{"compound": "MoSi2-type Cr2Al", "system": "Nb_Al center, substitution level 1/9", "method": "LDA", "average DOS within approximately ±0.4 eV of the Fermi level [states/eV per atom]": 0.798}
{"compound": "triclinic Y6BiAs2S3", "space_group": "P-1, no. 2", "system": "neutral V_S center (site 2 of 2), 36 atoms per supercell", "method": "vdW-DF3-opt1", "average DOS within approximately ±0.4 eV of the Fermi level [states/eV per atom]": 0.369}
{"compound": "tetragonal Pt5GaAs", "space_group": "P4/mmm, no. 123", "method": "HISS", "average DOS within approximately ±0.4 eV of the Fermi level [states/eV per atom]": 0.129}
{"compound": "Ag8CuIn3", "space_group": "P3m1", "system": "neutral Ag-on-Cu antisite, 48-atom cell", "method": "LDA", "remark": "doubtful: the cells may differ in a second way, such as a distortion that only some of them made, so their differences needn't come from the stated change", "average DOS within approximately ±0.4 eV of the Fermi level [states/eV per atom]": 0.275}